crystal; case; method; remark; activation barrier with respect to the separately adsorbed reactants [eV]
reaction Ru(Me-amd)2* + O* → Ru(CH3NC(CH3)NCH2)(Me-amd)* + OH* on Ru(10-11); Me-amd: N,N'-dimethylacetamidinate; rev-vdW-DF2; this method missed its lab check; 1.21
the reaction Mo((CH3)3CN)2Cl2* + AlH3* → Mo((CH3)3CN)2Cl* + AlH3Cl* on Mo(110); -; rev-vdW-DF2; "this method missed its lab check; a lower path, on which other bonds change too, may exist; the barrier may be far too high, as the path may not begin at the reactant's lowest pose"; 0.74